Calculated properties

When IrV5 (010) (Cmmm) (18.7 Å film) is calculated with MS1, the density of states within about 0.2 eV of the Fermi energy is 0.902 states/eV per atom.

We ran mBEEF on a (100) slab of TaSiP (about 8 Å thick (on the ordered crystal's own axes)) and found that its density of states within about 0.2 eV of the Fermi energy is 0.381 states/eV per atom.